Computed values

We ran r2SCAN on r2SCAN+rVV10 geometries on a free-standing HfO₂ slab (parent phase: tetragonal P42/nmc, orientation: (110), cation layers: 6) (indexed on a 3.6 × 3.6 × 5.2 Å cell, with 2 NH3 taken up on each face per 26 Å² cell) (remark: not checked against measurements; it may have no barrier to the lower form; only metastable) and found that its surface energy (mean of both faces, relative to the crystal and free NH3 at 0 K) is 0.98 J/m2 and its energy relative to the bulk monoclinic (P21/c) phase and free NH3 at 0 K is 412.7 meV per cation.
When a slab model of the orthorhombic Pca21 Hf₀.₅Zr₀.₅O₂ (010) surface (free-standing, 6 cation layers) (polar axis c, Hf and Zr in alternate planes, with 3 H2O taken up on each face per 27 Å² cell) is calculated with HSE06 on r2SCAN+rVV10 geometries (remark: the same calculation in r2SCAN+rVV10 missed its lab check), the surface energy (mean of both faces, relative to the crystal and free H2O at 0 K) is -0.34 J/m2.